Computed values

The recoil ejection of Cl from the surface of initially bare amorphous InGaZnO4 surface modified by 0.9 added HCl per nm² (topmost Cl, bonded to 2 Zn atoms of the slab, initial velocity along the outward normal, 1.16 nm² supercell, T = 0 K) was studied in r²SCAN molecular dynamics (remark: not checked against measurements; a learned potential made the glass), where its residual outward E_k of escaped Cl (est., E_recoil = 6.841 eV) equals 2.13 eV.

The recoil ejection of Cl from the surface of Mo(110), with half a layer of O in threefold hollows (2×1), then modified (added Cl: 3.6 per nm²) (topmost Cl, bonded to 3 Mo atoms of the slab, initial velocity along the outward normal, 1.12 nm² supercell, T = 0 K) was studied in r²SCAN molecular dynamics (remark: not checked against measurements), where its residual outward E_k of escaped Cl (est., E_recoil = 4.289 eV) equals 0.12 eV and its residual outward E_k of escaped Cl (est., E_recoil = 5.994 eV) equals 1.86 eV.